First-principles data

Zn atom inserted into amorphous Zn2SiO4, in the 0 charge state, mean over the most stable site of each cell
functional: r2SCAN
remark: this method missed its lab check; a learned potential made the glass; charge or spin leaves the guest in some cells
nearest-neighbour distance from Zn: 1.96 angstrom